BaLa2O5Pt [P4/mbm, tetragonal]
functional: DFT (r2SCAN)
theoretical density: 8.08 g/cc
energy above the convex hull of competing phases: -41 meV/atom
cohesive energy per atom: 6.21 eV/atom

CuSe4TlZr2 [R3m, rhombohedral]
functional: DFT (r2SCAN)
theoretical density: 6.63 g/cc
energy above the convex hull of competing phases: 149 meV/atom
cohesive energy per atom: 4.50 eV/atom
density of states at the Fermi energy: 0.59 per eV per atom

Ac3Sr [Pm-3m, cubic]
functional: DFT-PBE
theoretical density: 6.86 g/cc
energy above the convex hull of competing phases: 50 meV/atom
cohesive energy per atom: 3.11 eV/atom
density of states at the Fermi energy: 1.44 per eV per atom

AgBr3Zn [C222, orthorhombic]
functional: r²SCAN+rVV10
theoretical density: 4.78 g/cc
cohesive energy per atom: 2.61 eV/atom

BeCaSi [I41md, tetragonal]
functional: DFT (r2SCAN)
theoretical density: 2.28 g/cc
energy above the convex hull of competing phases: 104 meV/atom
cohesive energy per atom: 3.84 eV/atom
density of states at the Fermi energy: 0.33 per eV per atom

Cs8S11 [Pm, monoclinic]
functional: r²SCAN+rVV10
theoretical density: 3.59 g/cc
energy above the convex hull of competing phases: 25 meV/atom
cohesive energy per atom: 3.13 eV/atom

Pb7PtI16 [C2/m], no spin
functional: rev-vdW-DF2
theoretical density: 6.13 g/cc

Ga4NiPa2Sb2 [I4/mmm, tetragonal]
functional: DFT (r2SCAN)
theoretical density: 8.92 g/cc
energy above the convex hull of competing phases: 60 meV/atom
cohesive energy per atom: 4.21 eV/atom
density of states at the Fermi energy: 0.66 per eV per atom

Ga2Ge5Ir3 [I4/mmm, tetragonal]
functional: DFT (r2SCAN)
theoretical density: 10.85 g/cc
energy above the convex hull of competing phases: -52 meV/atom
cohesive energy per atom: 5.01 eV/atom
density of states at the Fermi energy: 0.19 per eV per atom

Ba3NP [P63/mmc, hexagonal]
functional: r²SCAN+rVV10
theoretical density: 5.25 g/cc
energy above the convex hull of competing phases: -2 meV/atom
cohesive energy per atom: 3.98 eV/atom

CaAuAs [P63/mmc]
functional: DFT-PBE
theoretical density: 7.53 g/cc
energy above the convex hull of competing phases: -117 meV/atom
cohesive energy per atom: 3.52 eV/atom
density of states at the Fermi energy: 0.04 per eV per atom

Cu3Au-type La3In [Pm-3m]
functional: DFT-PBEsol
theoretical density: 7.21 g/cc
density of states at the Fermi energy: 1.50 per eV per atom